First-principles data

Compound; System; Theory; Remark; Segregation energy from the film's middle (negative if favorable) [eV per Dy]
free-standing (101)-oriented anatase TiO₂ film (I41/amd, 6 cation layers thick); 2 × 1 lateral supercell, no passivation, Dy_Ti ×2 and V_O ×1 per 39 Å² cell, dopants in the outermost cation plane; r2SCAN+rVV10; this method missed its lab check; -0.370